- HfO2 (Pca21), Sc on Hf's site next to a vacancy of O, charge +2, spin 1/2, on the O site with 3 Hf at a mean 2.10 Å, about C1 symmetry, nucleus: Sc with 6 O at 2.05 to 2.26 Å, part of the defect, 2.26 Å from the atom with the most spin: r2SCAN on HSE06 geometries (remark: the electron may be partly the host's own) net spin on the atom (in its Voronoi cell) -0.009 electrons
- HZO (Pc), Co on the Hf site, polar orthorhombic phase, Hf and Zr in alternate (001) planes, charge 0, spin 5/2, about C1 symmetry, nucleus: Hf with 7 O at 2.01 to 2.35 Å, 3.97 Å from the atom with the most spin: PBEsol on HSE06 geometries (remark: a lower, rearranged state exists) net spin on the atom (in its Voronoi cell) -0.002 electrons
- 4H-silicon carbide, Be on the C site, 4H polytype, charge +3, spin 1/2, on the quasi-cubic site of C, about C1 symmetry, nucleus: Si with 3 C at 1.82 to 1.89 Å and 1 Be at 2.24 Å, 3.4 Å from the atom with the most spin: HSE06 net spin on the atom (in its Voronoi cell) 0.178 electrons, net s spin on the atom (in its PAW sphere) 0.013 electrons, net p spin on the atom (in its PAW sphere) 0.073 electrons, net d spin on the atom (in its PAW sphere) 0.009 electrons
- baddeleyite (zirconia), complex of Sr on the Zr site and an O monovacancy, charge -1, spin 1/2, on the O site with 3 Zr at a mean 2.09 Å, about C1 symmetry, nucleus: Zr with 6 O at 2.00 to 2.28 Å, 3.59 Å from the atom with the most spin: HSE06 net spin on the atom (in its Voronoi cell) 0.234 electrons, net s spin on the atom (in its PAW sphere) 0.023 electrons, net p spin on the atom (in its PAW sphere) 0.007 electrons, net d spin on the atom (in its PAW sphere) 0.096 electrons, net f spin on the atom (in its PAW sphere) 0.001 electrons